Computed values

| Compound | Space group | Case | Method | Bulk modulus [GPa] |
|---|---|---|---|---|
| tetragonal Li₆SbAs | P4/mmm | periodic 1/1 multilayer | PET-OMAD-S (machine-learned potential) | 35 |
| L12 Cu₃Al | Pm3̄m | - | DFT-PBEsol | 150 |
| orthorhombic Y₂Rh₄AlGa₃ | Amm2 | - | PET-MAD-S 1.6 (machine-learned potential) | 127 |
| tetragonal TiV₂Mn₃ | P4/mmm | - | DFT-PBEsol | 234 |
| hexagonal LaSeF | P6₃mc | - | SevenNet-0 (machine-learned potential) | 61 |
| trigonal Cd₆S₅Se | P3m1 | - | PET-MAD-S 1.6 (machine-learned potential) | 59 |
| rhombohedral Cu₈SF₆ | R3̄ | - | PET-MAD-S 1.6 (machine-learned potential) | 65 |
| trigonal Cd₂HgZn₃Te₆ | P3m1 | - | PET-OMat-S (machine-learned potential) | 37 |